Calculated properties

Crystal & System & Theory & Remark & Result \\
\hline
H_i in a-InGaZnO$_{4}$ (quench rate 270 K/ps) & N = 168 atoms, sample 6 & HSE06 (relaxed in HSE06) & a learned potential made the glass; not checked against measurements; the RPA puts such levels lower in energy & transition level below conduction band (+1/-1, between each charge's most stable site, counting only the hydride at -1) -0.96 eV; transition level below conduction band (+1/-1, between each charge's most stable site) -0.39 eV \\
amorphous indium gallium zinc oxide (In:Ga:Zn = 1:3:2 in atomic ratio) with interstitial oxygen & average over sites & r²SCAN & a learned potential made the glass; not checked against measurements, and a related check on crystals missed; the RPA puts such levels lower in energy & transition level below conduction band (0/-2) 1.12 eV \\